Simulation summary

calcium titanosilicate (space group C2/c, No. 15) by r2SCAN+rVV10 => mass density 3.57 g/cm^3, ΔE vs. competing phases -35 meV/atom, E_coh 6.65 eV per atom; vs observed: density = 3.523 g/cm³ (sphene, 298 K, X-ray diffraction)
KYCd2Te4 (space group P-3m1) by G0W0 from r2SCAN (with r2SCAN's spin-orbit coupling added) => minimum vertical band gap from one-shot GW with spin-orbit coupling 2.08 eV, theoretical ΔEg (direct minus fundamental, SOC-corrected G0W0) 0.00 eV
niobium vanadium technetium oxide Nb8V2Tc4O7 (space group P4/mmm, No. 123) by DFT-r2SCAN => net magnetic moment μ 0.00 μB per atom
CaIn2As2Se2S2 (space group R-3m, No. 166) by r2SCAN+rVV10 => atomic volume 26.1 Å^3/atom
Dy4Mg2ZrGeO12 (space group P-1, No. 2) by DFT-HSE06 (remark: 4f levels left out) => theoretical Eg (direct) 6.37 eV
scandium cobalt carbide Sc3CoC4 (space group Immm, No. 71) by DFT-PBEsol => formation energy from the elements -0.54 eV per atom
copper magnesium tantalum oxide Cu4MgTa3O12 (space group R3, No. 146), temperature: 300 by Boltzmann equation in PET-OMat, on a structure that the potential relaxed and DFT didn't => relative coherence contribution to the lattice thermal conductivity at room temperature (BTE, machine-learned potential) 23.36 %, proportion of heat-carrying phonon scattering due to 4-phonon interactions at room temperature (Peierls-Boltzmann equation, machine-learning force field) 6.4 %, phonon mean free path at which the normalized cumulative κL reaches 0.5 (BTE with an MLFF, T = 300 K) 14.4 nm, MLIP lattice thermal conductivity in the a direction at room temperature from the phonon BTE 2.32 W/mK, BTE-calculated LTC along the b axis at room temperature using a machine-learning force field (MLFF) 2.32 W/mK, lattice contribution to the c-axis thermal conductivity at room temperature from Boltzmann transport theory with a machine learning potential (MLP) 3.06 W/mK
ZnIn2O2F4 (space group P42/mnm) by r2SCAN+rVV10 => electron density-of-states effective mass 0.33 mₑ, DOS effective mass md* for holes 6.54 mₑ, smallest vertical gap to the next band up among states near the conduction band edge 2.19 eV, minimum directional electron effective mass 0.32 mₑ, effective electron mass mn* in the direction of largest mass 0.34 mₑ, absolute CBM offset between spin channels 0.00 eV
MnTi2O5 (space group C2/c) by r2SCAN, with HSE06's ε∞ => static dielectric constant ε0 35.5
tin tungsten oxide Sn4WO11 (space group P-1, No. 2), temperature: 300 by DFT-r2SCAN => c-axis lattice thermal conductivity at room temperature from the Boltzmann transport equation with r2SCAN 17.23 W/mK
lead nickel oxide PbNiO2 (space group C2/c, No. 15) by r2SCAN+U => maximum atomic magnetic moment μ_max 1.62 μB, spontaneous magnetization 0.00 T, energy gain of the FM state over the most stable alternative spin configuration -5 meV per magnetic atom
K2CdSnTeSeS2 (space group P1, No. 1) by r2SCANh => theoretical energy gap 2.93 eV
yttrium scandium oxide YSc2O4 (space group Cmcm, No. 63), (001) surface plane by DFT-r2SCAN => surface energy 1.39 J m-2
antimony tritelluride (space group Pnma, No. 62), temperature: 600, bands: hse06, doping: 19 by Boltzmann transport at a constant relaxation time (r2SCAN's bands fitted to HSE06's, with spin-orbit coupling) => S (ne = 10¹⁹ cm⁻³, T = 600 K, constant τ) -299 μV K⁻¹, electron conductivity effective mass at 600 K and a carrier concentration of 10¹⁹ cm⁻³ 0.26 mₑ, Fermi surface complexity factor at an electron concentration of 10¹⁹ cm⁻³ and 600 K 2.8, peak thermoelectric power factor (PF) for electrons at 600 K with a constant relaxation time of 10 fs 14.2 μW/(cm K²), (S²σ)_max for electron doping along the highest-PF axis (CRTA, τ = 10 fs, T = 600 K) 29.9 μW/(cm K²), thermoelectric power factor (PF) anisotropy ratio, best/worst axis, with electron doping optimized for the best axis (T = 600 K) 7.0
LiAl2AsS2 (space group I-4m2, No. 119), temperature: 300 by Boltzmann equation in PET-MAD, on a structure that the potential relaxed and DFT didn't => MLIP-BTE ⟨κ_lat⟩ at room temperature 36.42 W/mK, highest principal lattice thermal conductivity at room temperature from the Peierls–Boltzmann equation with a machine-learned force field 47.61 W/mK, phonon thermal conductivity κph in the direction where it is lowest, from the Boltzmann equation with an ML potential at room temperature 14.06 W/mK, ratio of κL along the most conductive direction to that along the least conductive at room temperature (Boltzmann transport, ML interatomic potential) 3.39, isotopically pure mean κL at room temperature (MLIP, BTE) 36.91 W/mK, avg. phonon linewidth/frequency (300 K, BTE, ML potential) 0.57 %
ScZrTc4 (space group F-43m) by DFT-r2SCAN => atomic volume 16.9 Å^3/atom
lead hafnium titanium oxide Pb4Hf3TiO12 (space group Pm, No. 6) by G0W0 from r2SCAN, before the exciton => theoretical G₀W₀ quasiparticle gap (excitonic effects neglected) 4.27 eV
CrHfSbO6 (space group Pnc2, No. 30), (013) surface plane by r2SCAN+U => surface energy 1.50 J m-2
BaGe2PN5 (space group P2_12_12_1, No. 19), wavelength: 205, thickness: 2000, diameter: 50, bias: 3, gap: HSE06, bands: semilocal by HSE06, with r2SCAN's spin-orbit correction => theoretical photodiode Eg 3.83 eV
RbBaTiTaO6 (space group P3m1, No. 156) by TASK => theoretical direct–fundamental bandgap difference (TASK) 0.00 eV
Al3SiP2ON7 (space group Pm) by DFT-r2SCAN => compression modulus 207 GPa
MgAs2Te4 (space group R-3m, No. 166) by r2SCAN+rVV10 => net magnetic moment μ 0.00 μB per atom
MnV5O12 (space group Pm) by r2SCAN+U => formation energy from the elements -2.36 eV per atom
bismuth copper sulfide BiCu3S4 (space group Pmn2_1, No. 31) by DFT-r2SCAN => shear modulus 16 GPa, Young's modulus of elasticity 46 GPa